Simulation summary

When polar orthorhombic Pca2₁ ZrO2 with Al on an Zr site paired with a vacant O site at the 180° domain wall on (010) (for a complex in the +1 charge state at (0, 0, 0) and (-0.25, -0.25, 0.25) of the nonpolar parent cell, 3-fold oxygen site, one complex per 54 Å² of Pbca-like wall, tetragonal distortion inverted, polar layers in registry) is calculated with r2SCAN on r2SCAN+rVV10 geometries (remark: not checked against measurements; uncorrected for its images' field, which can attract the wall), the defect–domain-wall binding energy (positive = attractive) is 0.042 eV and the abs(E_domain 1 − E_domain 2) of the defect is 0.000 eV.